Computed values

ordered Sr$_{0.75}$Ca$_{0.25}$O (Pm$\bar{3}$m) by GGA-PBEsol -> unit-cell edge length a 5.058 Å, theoretical density 4.709 g cm⁻³, mean NN distance 2.529 Å
MgSn$_{2}$O$_{3}$ (C2/m) by HSE06+D3 -> unit-cell edge length a 9.816 Å, lattice parameter b 5.386 Å, length of lattice vector c 8.170 Å, theoretical density 5.113 g cm⁻³, mean NN distance 2.062 Å, lattice angle β of the conventional cell 111.4 deg
α-lead(II) oxide by r2SCAN+rVV10 -> unit-cell edge length a 3.978 Å, length of lattice vector c 5.011 Å, theoretical density 9.346 g cm⁻³, mean NN distance 2.315 Å, shortest bond length from Pb to its first coordination sphere 2.315 Å, longest Pb bond length in the first coordination shell 2.315 Å [lab value: a = 3.976, c = 5.025 Å (tetragonal), density 9.35 g/cm³ (litharge (tetragonal))]
Ni2ZrTi (C2/m) by r²SCAN -> unit-cell edge length a 9.701 Å, lattice parameter b 3.124 Å, length of lattice vector c 7.966 Å, theoretical density 7.056 g cm⁻³, mean NN distance 2.533 Å, lattice angle β of the conventional cell 90.19 deg
Ca4Pt4AlCd (Pmmm) by r²SCAN -> unit-cell edge length a 4.293 Å, lattice parameter b 5.800 Å, length of lattice vector c 8.789 Å, theoretical density 8.196 g cm⁻³, mean NN distance 2.791 Å
MgPbP2 (I-42d) by HSE -> unit-cell edge length a 5.952 Å, length of lattice vector c 11.84 Å, theoretical density 4.649 g cm⁻³, mean NN distance 2.559 Å, shortest bond length from Pb to its first coordination sphere 2.599 Å, longest Pb bond length in the first coordination shell 2.599 Å
Zn$_{6}$S$_{5}$Te (R3) by r²SCAN -> unit-cell edge length a 6.735 Å, length of lattice vector c 19.16 Å, theoretical density 4.502 g cm⁻³, mean NN distance 2.360 Å
YNi$_{2}$Ga (P6$_{3}$/mmc), -1.5% biaxial strain parallel to (0001) by r²SCAN -> unit-cell edge length a 4.048 Å, length of lattice vector c 9.019 Å, theoretical density 7.163 g cm⁻³, mean NN distance 2.495 Å, shortest bond length from Ga to its first coordination sphere 2.397 Å, longest Ga bond length in the first coordination shell 2.397 Å
Nb$_{2}$Re$_{2}$S$_{7}$Te (Pm), +1% [010] uniaxial strain by HSE06+D3 -> unit-cell edge length a 5.515 Å, lattice parameter b 3.235 Å, length of lattice vector c 12.87 Å, theoretical density 6.582 g cm⁻³, mean NN distance 2.407 Å, shortest bond length from Re to its first coordination sphere 2.370 Å
Ba$_{3}$Sc$_{2}$Bi$_{4}$ (C2/m), +1.5% biaxial strain parallel to (100) by r²SCAN -> unit-cell edge length a 15.73 Å, lattice parameter b 5.027 Å, length of lattice vector c 10.97 Å, theoretical density 6.104 g cm⁻³, mean NN distance 3.082 Å, shortest bond length from Sc to its first coordination sphere 2.815 Å
C$_{2}$HCl$_{5}$ (Pnma), pressurized to 1 GPa by HSE06+D3 -> unit-cell edge length a 10.37 Å, lattice parameter b 10.38 Å, length of lattice vector c 6.045 Å, theoretical density 2.064 g cm⁻³, mean NN distance 1.560 Å, shortest bond length from C to its first coordination sphere 1.089 Å
Al$_{8}$C$_{2}$S$_{7}$O (Cm), -1.5% biaxial strain parallel to (010) by HSE -> unit-cell edge length a 9.822 Å, lattice parameter b 6.722 Å, length of lattice vector c 9.933 Å, theoretical density 2.440 g cm⁻³, mean NN distance 2.049 Å, shortest bond length from S to its first coordination sphere 2.208 Å